DFT results

CAM-B3LYP gives Sr2CaV2O8 (Cm) (remark: doubtful: it includes the strain energy of another functional's geometry) a mixing energy relative to Ca3V2O8 and Sr3V2O8 in the C2/m structure of 8.190 meV atom⁻¹.